First-principles data

Crystal, Case, Theory, Remark, Result
amorphous InGaZnO4, "O atom (bonded to 1 Ga and 2 Zn; 3.47 Å from the defect) at an O vacancy holding two H (charge +2; as one H on metal and a hydroxyl; the missing O was bonded to 1 Ga and 3 Zn; nearest metals Zn at 1.8 Å, Zn at 1.9 Å, Zn at 2.7 Å, Ga at 3.1 Å and In at 3.4 Å)", r2SCAN, such values missed their lab check; a learned potential made the glass, ¹⁷O NMR quadrupolar coupling parameter C_Q -3.21 MHz; asymmetry parameter η of the electric field gradient tensor 0.86
amorphous In-Ga-Zn oxide (In:Ga:Zn = 3:1:2), "O atom (bonded to 1 In, 1 Ga and 2 Zn; 3.04 Å from the defect) at an O vacancy (charge +2; the missing O was bonded to 2 In and 1 Ga; nearest metals In at 2.3 Å, In at 2.4 Å, Ga at 2.6 Å, Zn at 3.4 Å and Ga at 3.5 Å)", LAK on r2SCAN geometries, such values missed their lab check; a learned potential made the glass, ¹⁷O NMR quadrupolar coupling parameter C_Q -3.09 MHz
amorphous 1:1:2 indium-gallium-zinc oxide, "O atom (bonded to 4 Zn at 1.93 to 2.08 Å), defect-free, melt-quenched sample 5", HSE06 on r2SCAN geometries, such values missed their lab check; a learned potential made the glass, ¹⁷O NMR quadrupolar coupling parameter C_Q 1.74 MHz
amorphous In-Ga-Zn oxide (In:Ga:Zn = 2:1:1), "O atom (bonded to 2 In, 1 Ga and 1 Zn at 1.90 to 2.28 Å), defect-free, quenched sample 3", r2SCAN, such values missed their lab check; a learned potential made the glass, ¹⁷O NMR quadrupolar coupling parameter C_Q 1.78 MHz; asymmetry parameter η of the electric field gradient tensor 0.69
Ga2O3 in the amorphous phase, "O atom (bonded to 3 Ga at 1.85 to 1.91 Å) (the lower in coupling of 2 such), defect-free, melt-quenched sample 1", LAK on r2SCAN geometries, such values missed their lab check; a learned potential made the glass, ¹⁷O NMR quadrupolar coupling parameter C_Q 4.90 MHz
amorphous In-Ga-O with In:Ga = 1:1, "O atom (bonded to 2 In and 1 Ga; 3.65 Å from the defect) at an O vacancy (charge 0; the missing O was bonded to 2 In and 1 Ga; nearest metals In at 1.8 Å, In at 2.3 Å, Ga at 3.0 Å, Ga at 3.1 Å and Ga at 3.3 Å)", r2SCAN, such values missed their lab check; a learned potential made the glass, ¹⁷O NMR quadrupolar coupling parameter C_Q 5.94 MHz; asymmetry parameter η of the electric field gradient tensor 0.45